Simulation summary

Task: estimate the r2SCAN+SOC result for HgHf2Ti (P4/mmm) (lattice fixed to that of MgHf2Ti).
Answer: average Fermi velocity 2.194 10⁵ m/s

Q: What does MS-B86bl give for LuO (P63/mmc) (lattice fixed to that of ScO) (remark: doubtful)?
A: The average Fermi velocity is 4.253 10⁵ m/s.

Q: What does PBEsol give for FeSi (Pm-3m) (+2% biaxial strain in the (111) plane, other dimensions held) (remark: doubtful)?
A: The average Fermi velocity is 1.660 10⁵ m/s.

Task: estimate the LDA result for Mg3Ca (Pm-3m) (remark: doubtful).
Answer: average Fermi velocity 7.005 10⁵ m/s

Task: estimate the AM05 result for ordered W0.5Mo0.5Rh (Pmm2) (remark: doubtful).
Answer: average Fermi velocity 4.976 10⁵ m/s

Task: estimate the HSE06 result for Hf2TaN (Cmmm) (lattice fixed to that of Hf2ZrN) (remark: doubtful).
Answer: average Fermi velocity 4.793 10⁵ m/s

Q: What does SCAN give for ordered In0.5Ga0.5 (P4/mmm) (remark: doubtful)?
A: The average Fermi velocity is 15.46 10⁵ m/s.

Q: What does PBEsol give for ZrAuGa2 (P4/mmm) (remark: doubtful)?
A: The average Fermi velocity is 6.402 10⁵ m/s.

Q: What does MS2 give for TiGe (P4/mmm) (remark: doubtful)?
A: The average Fermi velocity is 4.081 10⁵ m/s.

Task: estimate the AM05 result for SrMgAu2 (P4/mmm) (remark: doubtful).
Answer: average Fermi velocity 7.021 10⁵ m/s

Q: What does PBEsol give for Zr2WMo (P4mm) (remark: doubtful)?
A: The average Fermi velocity is 3.961 10⁵ m/s.

Task: estimate the PBEsol result for CuSn2 (R-3m) (lattice fixed to that of AuSn2) (remark: doubtful).
Answer: average Fermi velocity 9.035 10⁵ m/s

Q: What does r²SCAN give for Sr2CaAu (P4mm) (remark: doubtful)?
A: The average Fermi velocity is 3.730 10⁵ m/s.

Q: What does LDA give for Ba2CoGa (R3m) (remark: doubtful)?
A: The average Fermi velocity is 2.232 10⁵ m/s.

Q: What does r2SCAN+SOC give for NiAs-type ScTe (remark: doubtful)?
A: The average Fermi velocity is 2.989 10⁵ m/s.

Task: estimate the HSE06 result for CuAg3 (Pm-3m) (remark: doubtful).
Answer: average Fermi velocity 11.29 10⁵ m/s

Q: What does r²SCAN give for RhPt3 (Pmmm) (remark: doubtful)?
A: The average Fermi velocity is 3.145 10⁵ m/s.

Q: What does r²SCAN give for Sr2PtZn (P4/mmm) (remark: doubtful)?
A: The average Fermi velocity is 5.759 10⁵ m/s.

Q: What does r²SCAN give for InCuSb2 (Cmmm) (remark: doubtful)?
A: The average Fermi velocity is 8.249 10⁵ m/s.

Q: What does LAK give for CaLu2Ru (P4/mmm) (remark: doubtful)?
A: The average Fermi velocity is 3.695 10⁵ m/s.

Q: What does WC give for WNbMoAl (P4mm) (remark: doubtful)?
A: The average Fermi velocity is 2.860 10⁵ m/s.

Q: What does r²SCAN give for Cu2AgB (R3m) (remark: doubtful)?
A: The average Fermi velocity is 5.998 10⁵ m/s.

Q: What does HSE06 give for Heusler ZrAu2In (Fm-3m) (remark: doubtful)?
A: The average Fermi velocity is 8.937 10⁵ m/s.

Task: estimate the HSE06 result for InCu3 (P-6m2).
Answer: average Fermi velocity 10.97 10⁵ m/s